Computed values

1. free-standing brookite TiO$_2$(111) slab with 4 cation layers, indexed on a 9.2 × 5.4 × 5.1 Å cell, with 4 HF taken up on each face per 74 Å² cell: r2SCAN+rVV10 (remark: not checked against measurements) (d_1,2 − d$_{bulk}$)/d$_{bulk}$ for cation planes numbered from the surface (mean over both sides of the slab) 0.1 %, (d_2,3 − d$_{bulk}$)/d$_{bulk}$ for cation planes numbered from the surface (mean over both sides of the slab) 0.1 %
2. 4H-SiC [P63mc], interstitial C next to interstitial O, net spin 1 μB at charge -1 and 0 μB at charge -2: DD-r2SCAN (remark: such values missed their lab check) E$_{rel}$ (q = -1, from the q = -2 geometry) 0.90 eV, electron–phonon coupling strength (Huang–Rhys factor) in charge state -1, from the geometry of charge state -2 21, effective phonon energy at charge -1, -1/-2 configuration coordinate 40 meV, E$_{rel}$ (q = -2, from the q = -1 geometry) 0.56 eV, electron–phonon coupling strength (Huang–Rhys factor) in charge state -2, from the geometry of charge state -1 9.3, effective phonon energy at charge -2, -1/-2 configuration coordinate 55 meV
3. hexagonal lanthanum sesquioxide [P$\bar{3}$m1, No. 164], O vacancy adjacent to a Hf dopant on a La site, in its lowest form at each charge: HSE06 (remark: not checked against measurements) minimum eigenvalue of the elastic dipole tensor P(q = +3), electron chemical potential at the VBM (positive for a defect that expands the host) -6.9 eV, elastic dipole P$_{mid}$ (intermediate eigenvalue, positive for outward expansion of the crystal), charge +3, E$_F$ = VBM -6.7 eV, P$_{max}$(q = +3, E$_F$ = E$_{VBM}$), largest eigenvalue of the elastic dipole tensor (positive = expansion) 1.6 eV
4. zirconium-doped wurtzite ZnO (4.17% of the cation sites) with 4.17% compensating cation vacancies, stress-free, one quasi-random Zn44Zr2O48 cell: HSE06 (remark: not checked against measurements) square of the thickness-mode electromechanical coupling factor k$_t$ 4.4 %
5. anatase TiO$_2$:B,Ta (1 B and 1 Ta at Ti sites, 16-formula-unit cell), lowest arrangement found, stress-free, space group P1: r2SCAN+rVV10 (remark: not checked against measurements) fraction of O character at the top of the valence band 0.97, proportion of the conduction band edge derived from titanium states 0.95
6. isolated In adatom on Ru(0001) at an A step (square microfacet): transition-state theory on PBEsol (remark: the same calculation in r2SCAN+rVV10 missed its lab check on barriers) rate constant k(25 °C) per path for terrace hops 3.6e+10 s⁻¹
7. near-interfacial oxygen vacancy in the Al$_2$O$_3$/Al$_{0.25}$Ga$_{0.75}$N(0001) system, 1.1 Å into the amorphous Al2O3 from interface 1, the Ga face, (0001), of Al0.25Ga0.75N against Al2O3, total charge 0, reaction: the O vacancy + H2 → 2 H on its cations: HSE06 (remark: one path at one site in one model; not checked against measurements) E$_{IS}$ relative to neutral site + H$_2$(g) 0.88 eV, apparent reaction barrier measured from the isolated neutral site and gaseous H$_2$ 1.09 eV, energy of the reaction-path end point relative to the neutral site and H$_2$ at infinite separation -1.09 eV
8. bilayer of GaSe-type GaInSe2 (Se-In-Ga-Se from the bottom) on ZrSe2 in AbC BccB stacking, sites lettered from the bottom, anions in capitals, strained to a common lattice: r2SCAN+rVV10 (remark: not checked against measurements) energy relative to AbC AbbA stacking 11.45 meV per unit cell, interlayer gap Δz between the interfacial atomic planes 3.219 angstrom, change in electrostatic potential from the bottom vacuum to the top vacuum 288.3 mV, ω$_{shear}$ (rigid layers) 11.2 1/cm, layer-breathing phonon frequency with the layers treated as rigid 27.1 1/cm, transferred electron density Δn (bottom layer → top layer) 0.09 ×10¹² cm⁻²